First-principles data

| Compound | Symmetry | Case | Theory | Remark | Result |
|---|---|---|---|---|---|
| Mo2BeB | Amm2 | (001) surface | r2SCAN | - | surface energy γ 3.03 J/m^2 |
| Ni3O4 | Cmmm | - | r2SCAN+U | - | average volume per atom 9.9 Å³ per atom |
| N3 Sc1 Ti2 | Immm | - | r2SCAN | - | shear elastic modulus 191 GPa; E 463 GPa |
| Pd3 Te4 | C2/m | - | r2SCAN+rVV10 | - | net magnetic moment μ 0.00 μB per atom |
| La5 O13 Si3 | P6_3/m | - | HSE06 | - | calculated VBM–CBM gap 0.47 eV |
| Bi1 Li3 O4 | Pmn2_1 | - | r2SCAN | - | calculated VBM–CBM gap 1.87 eV |
| Ge1 Te3 Zr1 | Pnma | - | Boltzmann equation in r2SCAN+rVV10 | - | fractional contribution of intermode tunnelling to κph at room temperature from the phonon Boltzmann equation in r2SCAN 5.17 %; max-to-min anisotropy ratio of the phonon thermal conductivity at room temperature from r²SCAN BTE calculations 8.04; r2SCAN BTE phonon thermal conductivity κph in the direction of poorest heat conduction at room temperature 0.47 W/m-K; average phonon linewidth-to-frequency ratio at room temperature from the Boltzmann transport equation with r2SCAN 2.14 %; average lattice thermal conductivity at room temperature (r2SCAN+rVV10) 1.59 W/m-K |
| N6 Sr7 Zr1 | Pbcn | - | r2SCAN | - | shear elastic modulus 28 GPa; E 70 GPa |
| schafarzikite-type MnSb2O4 | - | - | Boltzmann equation in r2SCAN+U | without scattering by spins | ratio of maximum to minimum directional lattice thermal conductivity at room temperature from the Boltzmann transport equation with r2SCAN+U 1.40; lowest directional κL at room temperature (r2SCAN+U, phonon BTE) 2.44 W/m-K; r2SCAN+U direction-averaged lattice thermal conductivity κL at room temperature 2.80 W/m-K |
| In1 Sb1 Te3 | R3m | - | r2SCAN+rVV10 | without LO-TO splitting | top zone-centre optical mode 194 cm-1 |
| Cu2ZnSiTe3S | Cm | - | r2SCAN | - | r2SCAN high-frequency relative permittivity 9.95 |
| As4 Be1 Si2 Zn1 | I-4 | (121) facet | r2SCAN | - | surface energy γ 0.97 J/m^2 |
| Be1 S4 Zn3 | I-42m | temperature: 300 | Boltzmann equation in PET-MAD, on a structure that the potential relaxed and DFT didn't | - | average lattice thermal conductivity at room temperature from the Boltzmann transport equation with a machine-learned potential 18.55 W/m-K; highest principal lattice thermal conductivity at room temperature from the Peierls–Boltzmann equation with a machine-learned force field 19.07 W/m-K; lattice thermal conductivity along the least conductive direction at room temperature (BTE, machine-learned potential) 17.51 W/m-K; highest-to-lowest directional ratio of lattice thermal conductivity κl at room temperature obtained by solving the BTE with a machine learning potential (MLP) 1.09; mean phonon thermal conductivity κph at room temperature for isotopically pure material (Boltzmann transport, machine-learned force field) 19.90 W/m-K; average phonon linewidth-to-frequency ratio at room temperature from the Boltzmann transport equation with a machine-learned interatomic potential 0.69 % |
| Ag1 Gd2 K1 S4 | Cmcm | - | Boltzmann equation in r2SCAN | - | fractional contribution of intermode tunnelling to κph at room temperature from the phonon Boltzmann equation in r2SCAN 7.88 %; mean phonon Γ/ω (r2SCAN, 300 K) 3.4 % |
| B1 Fe1 Nb1 | P-62m | - | r2SCAN | - | site magnetic moment (max.) 1.82 Bohr magnetons; saturation magnetisation μ_0M_s 0.13 T; absolute DOS spin polarization at EF 28 %; energy gain of the FM state over the most stable alternative spin configuration -129 meV per magnetic atom |
| Cd2 Mg1 Se3 | Imm2 | - | DD-r2SCANH with spin-orbit coupling | - | calculated VBM–CBM gap 2.60 eV |
| Bi1 C1 Zr3 | Cmcm | - | PBEsol | - | net magnetic moment μ 0.00 μB per atom |
| Ni1 Rh2 Se4 | C2/m | (311) facet | r2SCAN+rVV10 | - | surface energy γ 0.84 J/m^2 |
| ilmenite-type ZnTiO3 | - | - | r2SCAN | - | maximum directional lattice thermal conductivity at room temperature from the Boltzmann transport equation with r2SCAN 6.54 W/m-K |
| C5 Nb2 Ta4 | C2/m | - | r2SCAN | - | average volume per atom 12.0 Å³ per atom |
| Ga3 O1 Ti5 | P6_3/mcm | (10-12) facet | r2SCAN | - | surface energy γ 1.88 J/m^2 |
| Cu3TaTe2Se2 | Cmm2 | (110) surface | r2SCAN | may be polar | surface energy γ 0.57 J/m^2 |
| bixbyite In2O3 | Ia-3 | - | r2SCAN | - | net magnetic moment μ 0.00 μB per atom |
| Ag1 Co4 Sc5 | P4/mmm | - | r2SCAN, from the elastic constants | - | compressional wave speed in the polycrystal 5.45 km s⁻¹; shear-wave speed in the polycrystal 3.14 km s⁻¹; elastic Debye temperature 409 K |